DFT results

When orthorhombic Ag2Te (P2_12_12_1, #19) is calculated with PBEsol, the formation energy is -0.02 eV/atom. As measured, Ag2Te (P21/c) has a formation enthalpy of -36 kJ/mol, or -0.124 eV/atom (298.15 K).
When orthorhombic Al2CoPt (Pmc2_1, #26) is calculated with optPBE-vdW, the density of states within about 0.2 eV of the Fermi level is 0.619 states/eV per atom.
We ran r²SCAN+D3(BJ) on tetragonal CuScSe2 (P-42_1m, #113) and found that its lowest optical phonon at the zone centre (negative if imaginary) is 73.93 cm⁻¹.
When cubic Ba2MnO6Sn (Fm-3m, #225) is calculated with PET-OMat-S (machine-learned potential) (remark: not the ground state; without LO-TO splitting), the highest zone-center phonon frequency is 627 cm-1.
We ran PBEsol on monoclinic Cd2MgSeTe2 (C2, #5) and found that its hole mass (harmonic mean over directions) is 0.424 m_e, its shear modulus (Hill average) is 18.68 GPa, its Young's modulus (Hill average) is 49.62 GPa, its Poisson's ratio (Hill average) is 0.328 and its longitudinal speed of sound in a polycrystal is 3.497 km/s.
When GaSb2BAs4 (P3m1) (on the lattice of GaAl2BAs4) is calculated with PBEsol, the density of states within about 0.2 eV of the Fermi level is 0.437 states/eV per atom.
When monoclinic AcInLi2SSe3 (Cm, #8) is calculated with PET-OMat-S+D3(BJ) (machine-learned potential), the formation energy is -1.32 eV/atom.
We ran r2SCAN on monoclinic Bi2HgInSb2 (Pm, #6) and found that its density of states within about 0.2 eV of the Fermi level is 0.451 states/eV per atom.
When beta-CoGa (at 9 GPa) is calculated with SCAN, the density of states within about 0.2 eV of the Fermi level is 0.550 states/eV per atom and the mean Fermi velocity is 2.694 10⁵ m/s.
We ran LDA on cubic LiLuNiSn (F-43m, #216) ((001) in-plane biaxial strain of -1%) (remark: without LO-TO splitting) and found that its highest zone-center phonon frequency is 400 cm-1.
When orthorhombic AlV2 (Cmcm, #63) ((010) in-plane biaxial strain of +3%) is calculated with GAM, the volume is 14.2 Å³/atom.
When ε-InSe (at 2 GPa) is calculated with r²SCAN+D3(BJ), the change in volume is -5.999 %.